crystal  space group  system  method  result
Ba16AcSn15O47F  P1  -  B3LYP  ρ$_{calc}$ 6.91 g/cm3; E$_{compound}$ − E$_{competing}$ phases 30 meV per atom
orthorhombic Ni$_2$MoO$_6$  Pbcn  -  r²SCAN+U  theoretical direct band gap 0.67 eV
orthorhombic Cs$_2$Sr$_3$Ti$_4$O$_{11}$F$_2$  Fmm2  -  r2SCAN  total magnetic moment per atom 0.0 μ_B/atom
orthorhombic Ba$_5$P$_3$  Pnma  (001) slab  r2SCAN  r2SCAN molecular adsorption energy of CH$_4$ -0.13 eV